Formula	Space group	Functional	Remark	net spin moment [μB per atom]
monoclinic MnTa3O8	Cm, #8	HSE06	not the ground state	0.4